Calculated properties

crystal; symmetry; case; functional; remark; result
Ir(111) + 1/4 ML O (fcc hollows, 2×2); -; "band of the antisymmetric Ru-C stretch of CH bonded to two C and Ru (mixed with the skeletal bend at Ru bonded to 10 C; skeletal bend at C bonded to three C and Ru; the higher in wavenumber of 2 such; one mode per cell) at the reacting site after the step Ru(EtCp)2 → C14H17Ru* + H* (Ru(EtCp)2 dissociates at a C-H bond of an ethyl's CH3), simulation cell of 1.0 nm²"; PBEsol; "not checked against measurements; the product may have lower forms"; per-cell infrared absorption intensity for light polarized normal to the surface 1.6 km/mol
amorphous In-Zn-O with In:Zn = 1:5; -; O atom (bonded to 1 In and 2 Zn at 1.93 to 2.02 Å), undefected host, quenched structure no. 3; r2SCAN with semicore states; "such values missed their lab check; a learned potential made the glass"; nuclear quadrupole coupling constant C_Q of ¹⁷O 4.25 MHz
hydroxylated α-cristobalite SiO₂(101) (single silanols, 4.9 OH/nm²); -; "band of the Si-O stretch of O bonded to Hf and Si (mixed with the Hf-O stretch of O bonded to Hf and Si; one mode per cell) at the reacting site before the step O-HfCl3* + tBuOH → O-HfCl2(OtBu)* + HCl (earlier: HfCl4 binds at O-H and loses Cl as HCl), simulation cell of 1.6 nm²"; PBEsol; not checked against measurements; per-cell infrared absorption intensity for light polarized normal to the surface 350 km/mol
wurtzite GaN; P63mc; Li on Ga's site next to Sn on Ga's site, charge -1, Cs symmetry, atom: the defect's Li, with 4 N as neighbours; r²SCAN; -; "highest local vibrational mode (LVM) frequency with only this atom allowed to move 496 cm⁻¹; Einstein wavenumber along the intermediate principal axis (all other atoms fixed) 484 cm⁻¹; lowest principal Einstein frequency of the atom with the rest of the lattice held fixed 456 cm⁻¹"
free-standing (111) slab of polar orthorhombic (Pca21) ZrO₂ with 5 cation layers; -; P ∥ c, 1 HCl(ads) per face, 46 Å² cell; LDA on r2SCAN+rVV10 geometries; "not checked against measurements; includes the effect of the field from its faces' net charge; it may have no barrier to the lower form; only metastable"; "surface excess energy per unit area relative to the parent crystal and gaseous HCl at 0 K, averaged over both sides 0.785 J m-2; E_ads per HCl on the clean slab (negative if exothermic) -2.140 eV"
manganese at a Σ3 (110) twist grain boundary in body-centered cubic molybdenum; -; substituted for Mo, areal solute concentration 4.75 atoms/nm²; PBEsol + Landauer transport; "the same calculation in r2SCAN missed its lab check on pure metals' clean boundaries; the functionals differ widely on the added resistance; what a magnetic solute adds depends strongly on the functional; may not be converged"; "spin-up resistance-area product 1.61 fΩ m²; spin-down areal resistance 1.74 fΩ m²"
Si(100)-(2×1), with one H on each dimer atom, then modified (H replaced by I: 5.1 per nm²); -; recoil ejection of I from the surface, kick along the outward normal to the I atom, which has 1 I-Si bond to the surface and is outermost, 1.18 nm² cell at 0 K; r2SCAN+rVV10 on r2SCAN geometries; the same calculation in r2SCAN missed its lab check on differences between elements' cohesive energies; energy required to fully detach neutral I without re-optimisation of any atomic positions 3.11 eV
hydroxylated monoclinic HfO2(001), with 7.6 bridging OH per nm², then modified (added HF: 5.7 per nm²); -; recoil ejection of HfF from the surface, 13.02 eV recoil of HfF as a whole along the outward surface normal, with 5 Hf-O and 1 Hf-F bonds to the surface and Hf 1.93 Å below the highest atom, 1.06 nm² cell, 0 K, single trajectory; r2SCAN molecular dynamics; may be off, as the trajectory didn't conserve energy well; "ejection angle from the surface normal as the HfF₂(OH)₂(OH₂) clears the surface 31 °; E_∥ of HfF₂(OH)₂(OH₂) as it clears the surface 0.15 eV; rotation-vibration kinetic energy of the HfF₂(OH)₂(OH₂) fragment as it breaks free of the surface 0.89 eV; slab kinetic energy as HfF₂(OH)₂(OH₂) clears the surface 2.81 eV; Δr_max of the slab atoms as the ejected HfF₂(OH)₂(OH₂) comes clear 4.06 Å"
monoclinic ZrO₂ (P21/c) with uncompensated O vacancies on 1.56% of O sites; -; sharing the in-plane lattice of the polar phase's (001) film at 0% biaxial strain, in the orientation where its own energy is lowest, Zr₃₂O₆₃ computational cell; r2SCAN+rVV10; not checked against measurements; total energy difference with respect to the Pca2_1 ferroelectric film -25.1 meV per formula unit
interstitial O near the interface of Si4O5N2 on Si(001); -; 2.3 Å into the Si from interface 1, bonded to 2 Si at charge 0, Fermi level at the VBM of Si, against O2 molecules; HISS; "one site in one model; not checked against measurements"; E^f (q = 0) -3.42 eV
the gas-phase ligand exchange WH3(O)Cl + AlH3 → WH4(O) + AlH2Cl; -; -; collision-limit rate theory on CCSD(T)//ωB97X-D3(BJ); "not checked against measurements; no saddle was found, and the real rate may be far lower; the pair may be trapped as a complex"; "log10 k_∞ at 100 °C (upper limit, k_∞ in cm³ molecule⁻¹ s⁻¹) -13.4; log10 k_∞ at 200 °C (upper limit, k_∞ in cm³ molecule⁻¹ s⁻¹) -12.3; log10 k_∞ at 300 °C (upper limit, k_∞ in cm³ molecule⁻¹ s⁻¹) -11.6; log10 k_∞ at 400 °C (upper limit, k_∞ in cm³ molecule⁻¹ s⁻¹) -11.1"
the gas-phase dissociative ionization e⁻ + P(NH2)(OtBu)2 → P(OtBu)2 + NH2⁺ + 2 e⁻; -; -; ωB97M-V//ωB97X-D3(BJ); not checked against measurements; thermochemical threshold at 0 K 14.75 eV
gas-phase dissociative electron attachment e⁻ + Te(NHMe)(NEtMe) → Te(NEtMe) + NHMe⁻; -; -; PBE0-D3(BJ)//ωB97X-D3(BJ); not checked against measurements; thermochemical threshold at 0 K 1.61 eV
reaction AlCl3* → AlCl2* + Cl* on Al/Sc-terminated Al3Sc(111) precovered with 2.5 (MeCp) per nm²; -; A = 2.03 nm²; harmonic transition-state theory on rev-vdW-DF2; "this method missed its lab check on clean surfaces' barriers; the saddle has no imaginary mode on a rigid slab; the surface itself rearranges; the layer rearranges into a higher form than its reference, and a lower one may exist; may include a further rebuilding of the surface; may be too fast, as any rise to the separated fragments isn't counted"; log10 γ (reaction probability per gas-phase collision with the surface, no blocking by the layer, 300 °C) 0.0
amorphous In-Zn oxide (In:Zn = 1:2); -; "H atom (neighbours Zn at 1.74 Å (which has 3 O), In at 1.95 Å (4 O); nearest O at 2.56 and 2.77 Å) at an O vacancy holding one H (charge +1; as H on metal; the missing O was bonded to 2 In and 2 Zn; nearest metals Zn at 1.9 Å, In at 2.1 Å, In at 2.2 Å, Zn at 2.7 Å and Zn at 3.4 Å)"; HSE06 on r2SCAN geometries; "such values missed their lab check, which had only other elements; a learned potential made the glass; includes a lasting rearrangement of the glass"; "quadrupolar coupling C_Q(²H) 0.046 MHz; η_Q 0.55"
wurtzite aluminum nitride; -; Mg atom occupying an Al lattice site next to a Mg atom occupying an Al lattice site (Mg_Al–Mg_Al), charge +1, spin 3/2, about C1 symmetry, nucleus: Mg with 4 N at 1.97 to 2.13 Å, part of the defect, 2.05 Å from the atom with the most spin; HSE06; -; "C_Q(²⁵Mg) -13.8 MHz; quadrupolar asymmetry parameter η_Q 0.88; atomic spin population (Voronoi partitioning) 0.041 electrons; PAW-sphere s spin population of the atom -0.006 electrons; spin-up minus spin-down p occupation in the atom's PAW sphere 0.015 electrons; d contribution to the site's PAW-sphere spin magnetisation 0.010 electrons"
amorphous In-Ga-O with In:Ga = 2:1; -; O atom (of those within 4 Å) whose 1s level changes most at an O vacancy (charge +2); r2SCAN with a full core hole; "such values missed their lab check; a learned potential made the glass; some sites aren't minima in HSE06; some sites include a lasting rearrangement of the glass"; "O K-edge XAS centroid shift std. dev. (1σ, 35 sites) 0.32 eV; O K-edge absorption centroid shift relative to the same atom without the defect, averaged over the 11 sites coordinated by 2 In and 1 Ga -0.10 eV; O K-edge absorption centroid shift relative to the same atom without the defect, averaged over the 7 sites coordinated by 2 In and 2 Ga -0.12 eV; per-atom defect-induced shift of the O K-edge centroid, averaged over the 5 O sites coordinated by 3 In -0.02 eV; O K-edge absorption centroid shift relative to the same atom without the defect, averaged over the 6 sites coordinated by 3 In and 1 Ga -0.33 eV; O K-edge absorption centroid shift relative to the same atom without the defect, averaged over the 4 sites coordinated by 1 In and 2 Ga 0.14 eV"
amorphous In-Ga-O with In:Ga = 1:2; -; "Ga atom (bonded to 5 O; 3.41 Å from the defect) at an O vacancy holding one H (charge +1; as H on metal; the missing O was bonded to 1 In and 3 Ga; nearest metals Ga at 1.9 Å, Ga at 1.9 Å, Ga at 2.2 Å, In at 2.3 Å and Ga at 3.4 Å)"; LAK on r2SCAN geometries; "such values missed their lab check; a learned potential made the glass"; ⁷¹Ga NMR quadrupolar coupling parameter C_Q -19.1 MHz
CHCHCCHC adsorbed on the Al/Cu-terminated (001) surface of η2-CuAl, indexed with b < c < a; -; -; rev-vdW-DF2; -; "total net Bader charge summed over the adsorbate atoms -2.82 e; work-function difference between the surface with and without the adsorbate, one adsorbate per 1.23 nm² -0.14 eV; upper end of the adsorbate's harmonic vibrational spectrum 3035 cm⁻¹"
third transition state in the aqueous cleavage of the Ti-N bond of Ti(OH)3-NHTi(OH)3 (a cluster model of the oxidised surface of a nitride of Ti) by H2PO4⁻; -; "3 further explicit waters, etchant at 1 mol/L, a path on which the metal first binds the new group; at this point: Ti-N breaks"; B3LYP-D4/C-PCM; -; "Ti–N distance to the leaving group 3.157 Å; imaginary frequency (absolute value) 52 cm⁻¹"
acid–base equilibrium [Au(CH₃N₅)(OH)(H₂O)₂]²⁺ ⇌ H⁺ + [Au(CH₃N₅)(OH)₂(H₂O)]⁺ in aqueous medium; -; ligand, in any protonation state: 5-aminotetrazolate; PBE0-D3(BJ)/SMD//B3LYP-D4 with no outer waters and a literature proton hydration energy; "the same calculation in ωB97M-V/SMD missed its lab check; the method's mean absolute error on like measurements is 4.1 log units"; negative base-10 logarithm of the acid dissociation constant at 25 °C -7.6
near-interfacial oxygen vacancy in the HfO₂/GaN(0001) system; -; a-HfO₂/GaN(0001̄) N-face, interface 2, 2.1 Å into the a-HfO₂, site bonded to 3 Hf; TASK; "one site in one model; the same calculation in HSE06 missed its lab check"; ε(+1/0) − E_VBM, GaN 2.65 eV
amorphous In-Ga-Zn oxide (In:Ga:Zn = 2:3:1); -; "O atom (neighbours Ga at 1.84 Å (which has 4 O), In at 2.17 Å (5 O), In at 2.44 Å (6 O), In at 2.49 Å (5 O); 2.49 Å from the defect) at an O vacancy with one H 2.1 Å away (charge -1; as H on metal; the missing O was bonded to 1 In and 2 Ga; the metals nearest to the vacant site are Ga at 1.6 Å, Ga at 1.6 Å, In at 2.3 Å, Ga at 3.5 Å and Ga at 3.8 Å)"; LAK ΔSCF on r2SCAN geometries; "not checked against measurements; a learned potential made the glass; metals trap two of the electrons, and in HSE06 such forms are almost never as stable as charge +1; without the cell's charged background, about 0.2 eV higher per unit of positive charge"; O 1s chemical shift in binding energy, referenced to the average of all O sites in the defect-free film -0.34 eV
Mg transport along the coincidence interface of Cu(111) with α-Al₂O₃(0001), Al-terminated; -; 13:4 lattice match, 13.9° rotation, strains of -4.2% and -4.2% in Al₂O₃; PBEsol; "the same calculation in r2SCAN missed its lab check; an idealized interface; metastable, as the host can rebuild around the defect; the cell's two interfaces act on each other across the thin layer"; "activation energy Q for diffusion parallel to [1̄01], incl. any defect formation 1.70 eV; activation energy Q for diffusion parallel to [12̄1], incl. any defect formation 1.70 eV; activation energy in the easiest direction minus the bulk value -0.18 eV; Q_gb,min − Q_bulk + E_seg -2.29 eV"
a Ga vacancy near the interface of HfO2 on GaAs(110); -; 3.3 Å into the GaAs from interface 2, the lower (110) face of GaAs against HfO2, at a site bonded to 4 As; HSE06; "one site in one model; the defect moves or rebonds away from this site; not converged with the cell's size; this method missed its lab check"; "ε(+3/+1) − E_VBM, GaAs 0.12 eV; trap level (+3/+1) below E_C of GaAs 1.13 eV; Fermi level above the amorphous HfO₂ VBM at which charge states +3 and +1 have equal formation energy 3.26 eV; depth of the (+3/+1) defect level below the conduction band edge of amorphous HfO₂ 2.30 eV"
4-atom In nanocluster on the clean (101̄0) face of wurtzite-type ZnO; -; most stable configuration found, no reaction with the surface; HSE06+D3(BJ)//r2SCAN+rVV10; the same calculation in r2SCAN+rVV10 missed its lab check; "average energy per atom needed to remove all atoms of the cluster from the surface to vacuum as free atoms 2.35 eV; splitting energy into 2-atom + 2-atom adsorbed clusters 0.90 eV"
a single Cu adatom on monolayer 1T-ZrS2; -; -; transition-state theory on rev-vdW-DF2 with r2SCAN+rVV10's prefactor; the same calculation in r2SCAN+rVV10 missed its lab check on barriers; "adatom hop rate per path along the easy diffusion direction at 25 °C 6000 s⁻¹; adatom hop rate per path along the easy diffusion direction at 100 °C 350000 s⁻¹; adatom hop rate per path along the easy diffusion direction at 250 °C 3.5e+07 s⁻¹; adatom hop rate per path along the easy diffusion direction at 400 °C 4.5e+08 s⁻¹"
near-interfacial Cu_Si defect with H incorporated in SiO₂-on-Si(001); -; 3.6 Å from interface 1 on the Si side; r²SCAN; "one site in one model; not checked against measurements"; "binding energy (positive = bound) relative to interstitial H located 7.1 Å into the Si, with the Fermi level at the Si valence band maximum 1.54 eV; energy released on capture of an interstitial H atom from 7.1 Å inside the Si with the Fermi level midway between the VBM and CBM of Si 1.68 eV; hydrogen binding energy relative to its interstitial position 7.1 Å into the silicon (Fermi energy at the conduction-band minimum of Si, positive if favourable) 1.61 eV"
dinickel silicide; Pnma; Be diffusion by exchange with a vacancy, Ni-site species + V_Ni pair, cell setting b < a < c, chemical-potential range cut off by elemental precipitation or spontaneous vacancies, stability against other compounds not imposed; RPBE on r2SCAN geometries; "the same calculation in r2SCAN missed its lab check; diffusion in real samples may be far faster"; "Ni-rich activation energy for diffusion via equilibrium vacancies 1.99 eV; Si-rich activation energy for diffusion via equilibrium vacancies 1.22 eV"
clean NiSi(010) (Pnma setting, b the shortest axis); -; Si atom (bonded to 2 H and 2 N, and to 2 Ni of the surface) of intact adsorbed SiH2(NEt2)2, adsorbate coverage of 0.44 per nm²; r2SCAN ΔSCF on r2SCAN+rVV10 geometries; "not checked against measurements; the thin slab distorts; the surface is metastable, as it has a lower form"; "core-level Si 2p3/2 binding-energy shift (relative to Si bonded to 2 H and 2 N in gaseous SiH2(NEt2)2, after adding the adsorbate-free surface's work function) -0.33 eV; initial-state part of the Si 2p3/2 shift (relative to Si bonded to 2 H and 2 N in gaseous SiH2(NEt2)2, after adding the adsorbate-free surface's work function) 2.36 eV; final-state (screening) part of the Si 2p3/2 shift (relative to Si bonded to 2 H and 2 N in gaseous SiH2(NEt2)2, after adding the adsorbate-free surface's work function) -2.69 eV"
boron nitride; F4̄3m; Cr atom occupying a B lattice site (Cr_B), charge 0, spin 3/2, about C2v symmetry, nucleus: B with 4 N at 1.53 to 1.59 Å, 2.55 Å from the atom with the most spin, mean of 4 alike; HSE06; in a test radical the isotropic part was over 25% off the all-electron value; "smallest-magnitude principal value of the ¹¹B hyperfine tensor 2.38 MHz; intermediate-magnitude principal value of A(¹¹B) 2.56 MHz; ¹¹B hyperfine tensor eigenvalue of largest magnitude 6.94 MHz; part of the ¹¹B hyperfine constant a_iso due to core-electron spin polarization -0.23 MHz"
H-capped Si₀.₅Ge₀.₅(100)-(2×1) surface (one H per dimer atom) to which 6.5 O per nm² have been added; -; recoil ejection of SiHO2 from the surface, kick along the outward normal to the group SiHO2 as a whole with ligands that it shared with its neighbours, which has 1 Si-O, 1 O-Ge and 1 O-Si bonds to the surface and whose Si lies 1.21 Å below the highest atom, 1.22 nm² cell at 0 K, one trajectory after a recoil of 16.16 eV; r2SCAN molecular dynamics; -; "peak force opposing SiHO₂ ejection 8.83 eV/Å; vertical displacement of SiHO₂ at maximum force 0.530 Å; ejection angle from the surface normal as the SiHO₂ clears the surface 15 °; E_∥ of SiHO₂ as it clears the surface 0.17 eV; rotation-vibration kinetic energy of the SiHO₂ fragment as it breaks free of the surface 0.91 eV; slab kinetic energy as SiHO₂ clears the surface 2.53 eV"